Q: What does PBEsol give for Pb₅Sn₃ (P4̄3m)?
A: The formation enthalpy is 0.2 eV atom⁻¹.

Q: What does HISS give for ZrMnAu₂Se₄ (Fmm2) (remark: doubtful)?
A: The average electron effective mass is 0.33 m_0.

Task: estimate the PBEsol result for IrCoLuGe₂ (I4̄m2).
Answer: mean atomic volume 16 Å³ per atom

Q: What does LDA give for Sn₃Si₁₁ (I4̄m2) (remark: doubtful: it includes the strain energy of another functional's geometry)?
A: The formation enthalpy is 0.1 eV atom⁻¹.

Task: estimate the HSE06 result for ZnAu₅La (I4̄m2).
Answer: mean atomic volume 20 Å³ per atom

Task: estimate the LDA result for FeAlSr₆O₂ (Fm3̄m) (remark: doubtful: the cell and its end members may not have kept one structure).
Answer: ΔE_mix vs. Pm3̄m Sr₃AlO and Pm3̄m Sr₃FeO 71.17 meV atom⁻¹

Task: estimate the PBEsol result for CuAu-ordered AlCuSe₂ (P4̄m2).
Answer: shear modulus (VRH average) 28.34 GPa, Young's modulus (Voigt–Reuss–Hill average) 75.39 GPa, elastic stiffness c11 122.3 GPa, elastic stiffness c12 40.25 GPa and elastic stiffness c13 60.75 GPa

Task: estimate the PBEsol result for RhMnF₆ (R3̄) (remark: not the ground state).
Answer: mean atomic volume 12 Å³ per atom

Q: What does HISS give for GaCuRhCa₂ (Imm2) (under 1 GPa)?
A: The calculated band gap is 0.0 eV.

Task: estimate the r2SCAN result for Sc₂ZnSeS₃ (Cm).
Answer: ρ_calc 3.033 g/cm^3, average distance from each atom to its closest neighbor 2.390 Å, lattice constant a 8.189 Å, b-axis length 8.240 Å, cell parameter along the c axis 6.707 Å and lattice parameter β (conventional cell) 126.9 degrees

Q: What does PBEsol give for Y₂CS (P6₃/mmc)?
A: The mean atomic volume is 19 Å³ per atom.

Task: estimate the PET-OMat-S (machine-learned potential) result for CuLa₂Sr (P4mm).
Answer: elastic stiffness c44 15.59 GPa, ν (Hill average) 0.244, longitudinal sound velocity vl (polycrystalline) 2.824 km/s, S-wave velocity of the polycrystalline material 1.643 km/s and Debye temperature (elastic) 169.1 K

Task: estimate the PET-OMat-S (machine-learned potential) result for Ca2Rh3Ni (R-3m) (+1% uniaxial strain along [1-100]).
Answer: ΔE vs. the undeformed cell 0.762 meV atom⁻¹ and σ (uniaxial, tension positive) 1.425 GPa

Task: estimate the PBEsol result for Al6TeO12 (R-3).
Answer: mean atomic volume 9 Å³ per atom

Q: What does LDA give for Tl₃H₂F (Immm) (under 1.5 GPa)?
A: The D(E) averaged from about 0.2 eV below to about 0.2 eV above EF is 0.317 states/eV per atom.

Task: estimate the r2SCAN result for ZrBi₂SrO₆ (R3).
Answer: formation enthalpy -2.3 eV atom⁻¹

Task: estimate the WC result for Ba2Zn4Bi3P (C222) (+3% biaxial strain in the (001) plane).
Answer: calculated band gap 0.0 eV

Q: What does r²SCAN+rVV10 give for Ga₃AgBa (I4̄m2)?
A: The calculated band gap is 0.0 eV.

Task: estimate the HSE06 result for Li₄Na₂AsSb (Pmm2).
Answer: calculated min. direct gap 1.174 eV

Q: What does HSE06 give for Al₃Ni₂Rh (P4/mmm)?
A: The D(E) averaged from about 0.2 eV below to about 0.2 eV above EF is 0.301 states/eV per atom.

Task: estimate the PET-MAD-S 1.6 (machine-learned potential) result for Sn₂HgPbSe₄ (C2/m) (remark: without LO-TO splitting).
Answer: maximum zone-center phonon frequency (no LO-TO splitting) 144 cm^-1

Task: estimate the r2SCAN result for Al₂Ta (P4/nmm).
Answer: ρ_calc 7.433 g/cm^3, average distance from each atom to its closest neighbor 2.661 Å, lattice constant a 3.396 Å, cell parameter along the c axis 9.098 Å and mean first-shell distance at the Al site 2.737 Å

Q: What does r²SCAN0 give for CaGeTe₂ (R3̄m) (under 1 GPa)?
A: The calculated min. direct gap is 2.803 eV.

Task: estimate the HSEsol result for Ga₃ZnGe₄ (Imm2).
Answer: D(E) averaged from about 0.2 eV below to about 0.2 eV above EF 0.304 states/eV per atom

Q: What does r2SCAN give for HfSnSi2O8 (I-4m2)?
A: The formation enthalpy is -2.9 eV atom⁻¹.

Q: What does PBEsol give for Zr₄C₃N (Pm3̄m)?
A: The mean atomic volume is 12 Å³ per atom.

Task: estimate the rev-vdW-DF2 result for BiZn₂BaP (F222).
Answer: D(E) averaged from about 0.4 eV below to about 0.4 eV above EF 0.280 states/eV per atom

Task: estimate the PBEsol result for AlB3As4 (R3m) (at 4 GPa).
Answer: D(E) averaged from about 0.2 eV below to about 0.2 eV above EF 0.115 states/eV per atom

Q: What does PET-OMat-S (machine-learned potential) give for Ga₄In₃SbAs₆ (Cm)?
A: The Debye temperature (elastic) is 261.1 K.

Task: estimate the PBEsol result for MgCaSe₂ (R3̄m).
Answer: harmonic average of the effective mass of holes over crystal directions 0.385 m_0, shear modulus (VRH average) 36.09 GPa, Young's modulus (Voigt–Reuss–Hill average) 89.72 GPa, elastic stiffness c11 104.0 GPa and elastic stiffness c12 34.03 GPa

Q: What does PBEsol give for Mg₂STe (P3m1) (under 2 GPa)?
A: The lowest zone-center optical phonon frequency (negative if imaginary) is 55.76 cm^-1, the average κL at 300 K is 6.316 W/m-K, the κL (⊥ c, 300 K) is 6.797 W/m-K and the direction-averaged lattice contribution to the thermal conductivity at 300 K with every element isotopically pure is 6.446 W/m-K.

Q: What does optB88-vdW give for LaZrGe (Fmmm)?
A: The D(E) averaged from about 0.4 eV below to about 0.4 eV above EF is 1.274 states/eV per atom.